| compound | system | method | remark | result |
|---|---|---|---|---|
| reaction Ta(HN(CH3)2)(N(CH3)2)3N* → Ta(N(CH3)2)3N* + HN(CH3)2* on N-terminated ε-TaN(10-11) | - | optB88-vdW//rev-vdW-DF2 | this method puts whole depositions too far uphill | reaction energy with each species adsorbed separately -1.61 eV |
| amorphous In-Ga oxide (In:Ga = 1:1) | O atom (neighbours Ga at 1.96 Å (which has 4 O), Ga at 2.00 Å (4 O), In at 2.15 Å (5 O), In at 2.23 Å (6 O); 2.98 Å from the defect) at an O vacancy (charge +2; the missing O was bonded to 1 In and 2 Ga; nearest metals In at 2.2 Å, Ga at 2.4 Å, Ga at 2.8 Å, In at 2.9 Å and In at 3.4 Å) | r2SCAN ΔSCF | not checked against measurements; a learned potential made the glass; includes a lasting rearrangement of the glass; without the cell's charged background, about 0.2 eV higher per unit of positive charge | O 1s BE shift vs. mean O BE of the defect-free film 1.06 eV |
| InAs (F-43m) with 6.25% of the As atoms replaced by N (1.1×10²¹ cm⁻³) | neutral dopants in a periodic supercell, lattice constants fixed at the undoped r2SCAN+rVV10 values, without SOC | HSE06 on r2SCAN geometries | not checked against measurements | calculated host E<sub>g</sub> without dopants 0.382 eV |
| monoclinic Ga<sub>2</sub>O<sub>3</sub> | Li at the Ga position complexed with N at the O position, charge +1, spin 1, on the Ga site with 4 O at a mean 1.84 Å and the O site with 3 Ga at a mean 1.91 Å, about C1 symmetry, nucleus: N with 1 O at 1.27 Å, 1 Ga at 2.20 Å and 1 Li at 2.36 Å, part of the defect and with the most spin | r2SCAN on HSE06 geometries | in a test radical the isotropic part was over 25% off the all-electron value | isotropic hyperfine parameter A<sub>iso</sub> of ¹⁴N 49.5 MHz; ¹⁴N anisotropic hyperfine constant b (A∥ = a + 2b) -20.1 MHz |
| a shorted capacitor of wurtzite Al0.67Sc0.33N (0001) on Pt(111) and under Zr-ended ZrN(111) | 8 cation planes thick, ordered alloy with zigzag chains of the rarer cation, fcc Pt and rock-salt ZrN strained to fit the film, abrupt single-domain model, polarized away from the top interface | r2SCAN+rVV10 | not checked against measurements | P<sub>⊥</sub> (E = 0, mid-film structure, vs. layered hexagonal) 112.5 μC/cm²; displacement field D in the middle of the film 116.1 μC/cm²; out-of-plane strain at the film centre with respect to bulk constrained to the same in-plane lattice 0.8 %; bulk ⟨Δz⟩ (mean out-of-plane polar cation–anion offset) 0.50 angstrom |
| a-Si<sub>3</sub>N<sub>4</sub> with F and NH (rearranged structure) | one impact of a neutral 15 eV Ar atom, incident along the surface normal, on a trajectory passing 1.77 Å from the H atom 0.7 Å above the top and 1.30 Å from the N atom at the top, substrate at 0 K | r2SCAN molecular dynamics | not checked against measurements; one trajectory, not a mean; a learned potential made the glass | Ar kinetic energy after reflection 2.27 eV; fraction of incident energy retained by the reflected Ar 15.1 %; θ<sub>f</sub> (scattered Ar, from normal) 36 °; scattering angle of reflected Ar relative to the incident direction 144 ° |
| CH<sub>3</sub> adsorbed on a silicon-terminated CoSi<sub>2</sub>(111) slab precovered with 5.4 cobalt atoms per nm² | cell cross-section 1.12 nm^2 | r2SCAN+rVV10//rev-vdW-DF2 | the same calculation in rev-vdW-DF2 missed its lab check on clean surfaces; may include the slab's own magnetism; the program warned about an electronic state | energy of adsorption (negative = exothermic) -1.99 eV; change in adsorption energy relative to the clean surface (positive = weaker binding) 0.34 eV |
| the reaction RhCl3* → RhCl2* + Cl* on Al/Rh-terminated RhAl(110) precovered with 4.9 C2H5 per nm² | 1.01 nm² cell | harmonic transition-state theory on optB88-vdW//rev-vdW-DF2 | the same calculation in rev-vdW-DF2 missed its lab check on clean surfaces' barriers; the layer rearranges into a higher form than its reference, and a lower one may exist; may be too fast, as any rise to the separated fragments isn't counted; further bonds break past the saddle | base-10 logarithm of the forward reaction rate constant in s⁻¹ at 200 °C 9.9; base-10 logarithm of the forward reaction rate constant in s⁻¹ at 300 °C 10.6; base-10 logarithm of the forward reaction rate constant in s⁻¹ at 400 °C 11.0; log10 of the reactive sticking probability at 300 °C, assuming no blocking by the layer 0.0 |